Computed values

## cubic Ge(100)/tetragonal Pb₂ZrTiO₆(110) [perovskite (100)] heterostructure
r2SCAN+rVV10 with HSE06 band edges results
valence band offset ΔE_v (positive if lower in Pb₂ZrTiO₆): 2.95 eV

## Ge(111) with a HfGe overlayer
DFT (r2SCAN) results
areal energy density of the interface: 0.62 J/m^2